OH on the (110) surface of molybdenum precovered with 5.3 iodine atoms per nm² (1.12 nm² cell) was studied in rev-vdW-DF2 (remark: the layer rearranges into a higher form than its reference, and a lower one may exist), where its nearest surface Mo distance from adsorbate O equals 2.10 Å and its oxygen–hydrogen bond length in the adsorbate equals 0.97 Å.